LiNbO$_2$ (P6$_3$/mmc)
functional: hybrid DFT (HSE06)
calculated smallest direct gap: 2.41 eV

CrVO$_4$ (Pnc2)
functional: r2SCAN+U
calculated Kane energy at the minimum direct band gap: 0.10 eV
calculated absorption onset offset E$_{onset}$ − E$_g$: 0.28 eV
Δn(589 nm): 0.579
589 nm refractive index: 3.13

Li$_4$RuH$_6$ (R-3c)
functional: hybrid DFT (HSE06)
calculated bandgap energy: 3.88 eV

Cs$_3$TaTe$_2$S$_2$ (Pnma)
functional: r2SCAN+rVV10
ΔH$_f$: -1.30 eV atom⁻¹